LDA predicts that AgPd2La2 (space group Cmmm, #65) ((001) biaxial strain, ε = -3%) has a density of states within about 0.2 eV of the Fermi level of 0.708 states/eV per atom.